Calculated properties

Calculations on an O vacancy holding one H in amorphous InGaZnO4 of low density (4.75 g/cm³) with HSE06 (relaxed in HSE06) (remark: a learned potential made the glass; not checked against measurements; the RPA puts such levels lower in energy; some of its traps are shallow in r2SCAN, and may ionise in a larger cell) yield a standard deviation over sites of the transition level (+1/-1) of 0.26 eV and a standard deviation over sites of the transition level (+1/-1, after any downhill hop at each charge) of 0.26 eV.
With DD-PBE0, we obtain for the N_O defect in a-In-Ga-O (In/Ga = 3/1) (remark: a learned potential made the glass; not checked against measurements, and a related check on crystals missed; a single hole may be bound too weakly) a standard deviation over sites of the transition level (+1/0) of 0.31 eV, a standard deviation over sites of the transition level (0/-1) of 0.40 eV, a standard deviation over sites of the transition level above valence band (+1/0) of 0.32 eV and a standard deviation over sites of the transition level above valence band (0/-1) of 0.42 eV.
With HSE06 (relaxed in HSE06), we obtain for H_i in a-In-Ga-Zn-O (In:Ga:Zn = 4:1:1) (remark: a learned potential made the glass; not checked against measurements; the RPA puts such levels lower in energy) a standard deviation over sites of the transition level (+1/-1, counting only the hydride at -1) of 0.14 eV.
Calculations on an O vacancy in amorphous In-Ga-Zn oxide (In:Ga:Zn = 3:2:1) with HSE06 (relaxed in HSE06) (remark: a learned potential made the glass; not checked against measurements; the RPA puts such levels lower in energy; some of its traps are shallow in r2SCAN, and may ionise in a larger cell) yield a standard deviation over sites of the transition level (+2/0) of 0.30 eV, a standard deviation over sites of the transition level (+2/0, after any downhill hop at each charge) of 0.29 eV and a standard deviation over sites of the transition level (+2/0, with both charges kept at one site) of 0.28 eV.
With DD-PBE0, we obtain for oxygen vacancy (V_O) in amorphous indium zinc oxide with In:Zn = 5:1 (remark: a learned potential made the glass; not checked against measurements; leaves out sites that trap nothing; some of its traps are shallow in r2SCAN, and may ionise in a larger cell) a standard deviation over sites of the transition level (+2/0) of 0.51 eV, a standard deviation over sites of the transition level (+2/0, after any downhill hop at each charge) of 0.41 eV and a standard deviation over sites of the transition level (+2/0, with both charges kept at one site) of 0.44 eV.
With HSE06 (relaxed in HSE06), we obtain for H_i in a-In-Ga-Zn-O (In:Ga:Zn = 2:3:1) (remark: a learned potential made the glass; not checked against measurements; the RPA puts such levels lower in energy; some of its traps are shallow in r2SCAN, and may ionise in a larger cell) a standard deviation over sites of the transition level (+1/-1) of 0.28 eV and a standard deviation over sites of the transition level (+1/-1, after any downhill hop at each charge) of 0.26 eV.
With r2SCAN, we obtain for interstitial H in amorphous Ga-Zn oxide (Ga:Zn = 5:1) (remark: a learned potential made the glass; not checked against measurements; the RPA puts such levels lower in energy) a standard deviation over sites of the transition level (+1/-1, counting only the hydride at -1) of 0.20 eV.
With HISS, we obtain for N on O's site in amorphous In-Ga-Zn oxide (In:Ga:Zn = 2:1:1) (remark: a learned potential made the glass; not checked against measurements, and a related check on crystals missed; a single hole may be bound too weakly) a standard deviation over sites of the transition level (+1/0) of 0.48 eV, a standard deviation over sites of the transition level (0/-1) of 0.48 eV, a standard deviation over sites of the transition level above valence band (+1/0) of 0.48 eV and a standard deviation over sites of the transition level above valence band (0/-1) of 0.50 eV.
With r2SCAN, we obtain for N on O's site in amorphous In-Ga-Zn oxide (In:Ga:Zn = 2:2:1) (remark: a learned potential made the glass; not checked against measurements, and a related check on crystals missed) a standard deviation over sites of the transition level (+1/-1) of 0.19 eV and a standard deviation over sites of the transition level above valence band (+1/-1) of 0.21 eV.
With HISS, we obtain for interstitial O in amorphous In-Ga oxide (In:Ga = 1:1) (remark: a learned potential made the glass; not checked against measurements, and a related check on crystals missed) a standard deviation over sites of the transition level (0/-2) of 0.19 eV and a standard deviation over sites of the transition level above valence band (0/-2) of 0.17 eV.
Calculations on H_i in a-In-Ga-Zn-O (In:Ga:Zn = 3:1:1) with DD-PBE0 (remark: a learned potential made the glass; not checked against measurements; some of its traps are shallow in r2SCAN, and may ionise in a larger cell) yield a standard deviation over sites of the transition level (+1/-1) of 0.20 eV and a standard deviation over sites of the transition level (+1/-1, after any downhill hop at each charge) of 0.21 eV.
With HSE06 (relaxed in HSE06), we obtain for O_i in a-In-Ga-Zn-O (In:Ga:Zn = 2:1:3) (remark: a learned potential made the glass; not checked against measurements, and a related check on crystals missed) a standard deviation over sites of the transition level (0/-2) of 0.29 eV, a standard deviation over sites of the transition level (0/-1) of 0.40 eV, a standard deviation over sites of the transition level (-1/-2) of 0.25 eV, a standard deviation over sites of the transition level above valence band (0/-2) of 0.25 eV, a standard deviation over sites of the transition level above valence band (0/-1) of 0.36 eV and a standard deviation over sites of the transition level above valence band (-1/-2) of 0.22 eV.